Computed values

Formula & Symmetry & System & Functional & Remark & Result \\
\hline
monoclinic HfO2 & P21/c & As on O's site, on the O site with 3 Hf neighbours at a mean 2.08 Å, net spin 0 μB at charge +7 and 1 μB at charge +6 & DFT-r2SCAN & it has rearranged away from the named sites; one charge is never the lowest (negative U); an unsure charge correction; the carrier changes its orbital on the way; the host also self-traps holes; such barriers missed their lab check, and real ones can be far lower & classical barrier for hole capture at charge state +6 (configuration-coordinate diagram) 0.13 eV; Marcus-theory energy barrier to hole capture, initial charge +6 0.09 eV \\
β-Si3N4 & - & Re substitutional on Si (ReSi), spin magnetic moments of 1 and 0 μB in charge states -2 and -3, respectively & DFT-HSE06 & one charge is never the lowest (negative U); such barriers missed their lab check, and real ones can be far lower & classical electron-capture energy barrier from the crossing of the configuration-coordinate curves, initial charge -2 0.75 eV; Marcus barrier height for electron trapping at the defect with charge -2 0.36 eV; Marcus-theory energy barrier to hole capture, initial charge -3 2.20 eV \\
hexagonal GaN & - & As–vacancy complex (AsN–VGa), spin magnetic moments of 0 and 1 μB in charge states -1 and -2, respectively & DFT-r2SCAN & the same atoms are lower as another defect; one charge is never the lowest (negative U); such barriers missed their lab check, and real ones can be far lower & classical electron-capture energy barrier from the crossing of the configuration-coordinate curves, initial charge -1 0.01 eV; Marcus barrier height for electron trapping at the defect with charge -1 0.01 eV; classical barrier for hole capture at charge state -2 (configuration-coordinate diagram) 1.80 eV; Marcus-theory energy barrier to hole capture, initial charge -2 1.06 eV \\
alpha-quartz SiO2 & P3221 & P on Si's site next to a vacancy of O, net spin 1 μB at charge +2 and 0 μB at charge +1, in a metastable form at charge +1 & DD-r2SCAN & such barriers missed their lab check, and real ones can be far lower & classical barrier for hole capture at charge state +1 (configuration-coordinate diagram) 0.54 eV; Marcus-theory energy barrier to hole capture, initial charge +1 0.35 eV \\